With HSE06 on r2SCAN geometries, we obtain for an O atom (bonded to 1 In and 2 Ga; 3.34 Å from the defect) at interstitial H (charge -1; as a hydroxyl; nearest metals Ga at 2.3 Å, Ga at 2.3 Å, Zn at 2.4 Å, Zn at 2.5 Å and In at 3.2 Å) in amorphous phase of InGaZnO₄ (270 K/ps quench) (remark: such values missed their lab check; a learned potential made the glass; metals trap two of the electrons, and in HSE06 such forms are almost never as stable as charge +1; includes a lasting rearrangement of the glass) a NQCC C_Q for ¹⁷O of 5.68 MHz.
With HSE06 on r2SCAN geometries, we obtain for an O atom (bonded to 3 In and 1 Zn; 2.48 Å from the defect) at an O vacancy holding two H (charge 0; as two H on metals; the missing O was bonded to 2 In and 1 Ga; nearest metals Ga at 1.8 Å, In at 2.1 Å, In at 2.4 Å, Ga at 3.4 Å and Zn at 3.5 Å) in amorphous phase of In-Ga-Zn-O with 3:1:2 cation stoichiometry (remark: such values missed their lab check; a learned potential made the glass) a NQCC C_Q for ¹⁷O of 4.18 MHz.
With r²SCAN, we obtain for an O atom (bonded to 2 In, 1 Ga and 1 Zn at 1.92 to 2.23 Å) in amorphous phase of In-Ga-Zn-O with 2:1:2 cation stoichiometry (quenched, defect-free, sample ID 3) (remark: such values missed their lab check; a learned potential made the glass; the sign means little, as η is near 1) a NQCC C_Q for ¹⁷O of -1.86 MHz and a ηQ of 0.98.
Calculations on an O atom (bonded to 2 In and 2 Zn at 1.99 to 2.20 Å) in amorphous phase of In-Ga-Zn-O with 5:1:6 cation stoichiometry (quenched, defect-free, sample ID 1) with HSE06 on r2SCAN geometries (remark: such values missed their lab check; a learned potential made the glass; the sign means little, as η is near 1) yield a NQCC C_Q for ¹⁷O of 2.39 MHz.
Calculations on an O atom (bonded to 3 In and 1 Ga; 2.59 Å from the defect) at an O vacancy holding one H (charge -1; as H on metal; the missing O was bonded to 3 In and 1 Ga; nearest metals Ga at 1.4 Å, In at 2.0 Å, In at 2.5 Å, In at 3.6 Å and Ga at 3.9 Å) in amorphous In-Ga-Zn oxide (In:Ga:Zn = 3:1:1) with LAK on r2SCAN geometries (remark: such values missed their lab check; a learned potential made the glass; metals trap two of the electrons, and in HSE06 such forms are almost never as stable as charge +1) yield a NQCC C_Q for ¹⁷O of 2.64 MHz.
Calculations on an O atom (of a hydroxyl; neighbours Ga at 2.03 Å (which has 5 O), In at 2.30 Å (4 O); H at 0.980 Å; 0.98 Å from the defect) at interstitial H (charge -1; as a hydroxyl; nearest metals Ga at 2.4 Å, Ga at 2.7 Å, In at 2.7 Å, Ga at 2.8 Å and Ga at 3.1 Å) in amorphous phase of In-Ga-Zn-O with 2:1:1 cation stoichiometry with LAK on r2SCAN geometries (remark: such values missed their lab check; a learned potential made the glass; the structure isn't a minimum in HSE06; it may ionize in a larger cell; metals trap two of the electrons, and in HSE06 such forms are almost never as stable as charge +1; the sign means little, as η is near 1) yield a NQCC C_Q for ¹⁷O of -5.43 MHz and a ηQ of 0.95.
Calculations on an O atom (bonded to 2 Ga and 2 Zn; 3.24 Å from the defect) at an O vacancy holding one H (charge -1; as H on metal; the missing O was bonded to 2 Ga and 1 Zn; nearest metals Ga at 1.9 Å, Zn at 1.9 Å, Ga at 2.4 Å, Zn at 3.2 Å and Ga at 3.3 Å) in Ga-Zn-O in the amorphous phase (Ga:Zn at. ratio 1:1) with HSE06 on r2SCAN geometries (remark: such values missed their lab check; a learned potential made the glass; metals trap two of the electrons, and in HSE06 such forms are almost never as stable as charge +1) yield a NQCC C_Q for ¹⁷O of 2.51 MHz.
Calculations on an O atom (bonded to 4 In; 3.02 Å from the defect) (the lower in coupling of 2 such) at an O vacancy (charge +2; the missing O was bonded to 4 In; nearest metals In at 2.1 Å, In at 2.3 Å, In at 2.7 Å, In at 2.9 Å and In at 3.2 Å) in amorphous phase of In-Ga-Zn-O with 10:1:1 cation stoichiometry with r²SCAN (remark: such values missed their lab check; a learned potential made the glass) yield a NQCC C_Q for ¹⁷O of -2.52 MHz and a ηQ of 0.56.
With HSE06 on r2SCAN geometries, we obtain for an O atom (bonded to 1 Ga and 2 Zn at 1.83 to 1.96 Å) in amorphous In-Ga-Zn oxide (In:Ga:Zn = 4:2:3) (defect-free, quenched sample 5) (remark: such values missed their lab check; a learned potential made the glass) a NQCC C_Q for ¹⁷O of 5.14 MHz.